Calculated properties

NaPuW2O8 in I-4 by r2SCAN → volume per atom 13 Å^3/atom
Pd3In2 in #194 by r2SCAN → ħω_p 3.37 eV, √⟨v_F²⟩ 5.48 ×10⁵ m/s, resistivity–mean free path product (ρλ) 25.7 ×10⁻¹⁶ Ω m², min. plasma freq. 3.00 eV, largest intraband plasma frequency 4.01 eV, ρ × λ (best axis) 20.1 ×10⁻¹⁶ Ω m²
BaNi5P3 in #63 by r2SCAN → lightness (L*) 78, CIE 1976 a* coordinate -2, b* (CIELAB color) 13, C* value in CIELAB color space 13
D023-VAl3 in I4/mmm by r2SCAN → first-neighbor distance r(Al–Al) 2.68 angstrom, shortest V–Al bond length 2.68 angstrom
Ca3Mg3In8 in #71 by r2SCAN → interband imaginary permittivity ε″ at 3 eV 12, interband imaginary permittivity ε″ at 5 eV 3.6
MnNiZnGa in #216 by r2SCAN → shortest Mn–Zn bond length 2.56 angstrom, shortest Ni–Ga bond length 2.56 angstrom, shortest Ni–Zn bond length 2.56 angstrom
ScAu2Si in #63 by r2SCAN → orbital-resolved DOS at EF for Sc 3d (eV⁻¹ per Sc atom) 0.60, orbital-resolved DOS at EF for Au 5d (eV⁻¹ per Au atom) 0.11, orbital-resolved DOS at EF for Si 3p (eV⁻¹ per Si atom) 0.39
Pt2NiGe in #140 by r2SCAN → Ge 4p orbital occupancy per atom 2.7, DOS-weighted average of E − EF over occupied Ge 4p states -5.50 eV
Ca8PtZn2 in #8 by r2SCAN → Pt 5d orbital occupancy per atom 9.5, DOS-weighted average of E − EF over occupied Pt 5d states -3.24 eV, Zn 3d orbital occupancy per atom 10, DOS-weighted average of E − EF over occupied Zn 3d states -7.25 eV
Cr5Co6Ru in #65 by r2SCAN → electric field gradient Vzz at Ru 0.52 ×10²¹ V/m², EFG asymmetry parameter η at the Ru site 0.55, magnitude of CQ(Ru) 5.75 MHz, highest ν_NQR(Ru) 1.64 MHz
Tb2NiMnO6 in #14 by r2SCAN+U → bulk elastic modulus 196 GPa
SrSn2I6 in #12 by r2SCAN+rVV10 → b-axis electron effective mass 0.26 m_0, electron effective mass at 12° from the normal to the ab plane 1.1 m_0, electron effective mass me* at 12° from a 4.1 m_0
BaLaCuTeS2 in #63 by r2SCAN+rVV10 → electron effective mass along the a axis 0.40 m_0, electron mass parallel to the c-axis 0.95 m_0, b-axis electron effective mass 1.7 m_0
PbOsCl6 in #15 by r2SCAN+rVV10 → shortest Os–Cl bond length 2.30 angstrom, shortest Pb–Cl bond length 2.97 angstrom
Na2VO2(PO4) in #14 by r2SCAN shifted to the HSE06 gap → energy at which direct absorption first reaches 1 per micrometre 5.13 eV, calculated excess of the optical onset over the energy gap 0.09 eV, energy at which direct absorption first reaches 10 per micrometre 5.42 eV, linear absorption coefficient (direct transitions, 589 nm) 0.00 per μm, ideal solar cell efficiency for a 0.5 μm thick absorber with direct absorption only 0.0 %
Hf2Rh3In2 in #166 by r2SCAN → electric field gradient Vzz at Hf 26.0 ×10²¹ V/m², EFG asymmetry parameter η at the Hf site 0.00, magnitude of CQ(Hf) 2116 MHz, highest ν_NQR(Hf) 453 MHz, electric field gradient Vzz at In -8.90 ×10²¹ V/m², EFG asymmetry parameter η at the In site 0.00
Ca2MgZn4Ga3 in #115 by r2SCAN → volume per atom 19 Å^3/atom
Ca2Pt4Zn5 in Fmmm by r2SCAN → abs. cross section per particle volume (small sphere in water, 400–700 nm) 22 μm²/μm³, abs. cross section per particle volume (small sphere in water, 700–1350 nm) 4.1 μm²/μm³
Rb2PuBr4F2 in #12 by r2SCAN+rVV10 → E_hull 54 meV/atom, cohesive energy per atom 3.86 eV atom⁻¹, ρ_calc 4.82 g/cm³, ΔEf with SOC -2.421 eV atom⁻¹
YPtAl3 in #11 by r2SCAN → bare intraband plasma frequency ħω_p 4.51 eV, lowest of the three principal unscreened plasma energies 3.13 eV, energy of the lowest-lying plasmon 15.78 eV, localized surface plasmon resonance quality factor −ε1/ε2 at 633 nm 0.05, fraction of incident sunlight absorbed by an opaque specimen 41 %, light transmittance τv of a 10 nm layer 23 %
Fe3C in R-3c by r2SCAN → Fe local moment 2.31 Bohr magnetons, C local moment -0.18 Bohr magnetons
Hf2BSe in R-3m by r2SCAN → real part of the dielectric constant at a wavelength of 633 nm 7.9, imaginary permittivity ε″ at 633 nm 10
C5H4Cl2N2O in #33 by HSE06 → calculated VBM–CBM gap 5.0 eV
Ti3Co in Pnma by r2SCAN → N(EF) 1.02 per eV per atom